Simulation summary

Compound	Case	Functional	Remark	Core-level P 2p3/2 binding-energy shift (relative to P bonded to 3 Cl in gaseous PCl3, after adding the adsorbate-free surface's work function) [eV]
Ru(0001)-(1×1)-H with H in all fcc hollows	P atom (bonded to 3 Cl, and to Ru of the surface) of intact adsorbed PCl3, 0.99 nm⁻² coverage	PBEsol ΔSCF on r2SCAN+rVV10 geometries	not checked against measurements	-2.45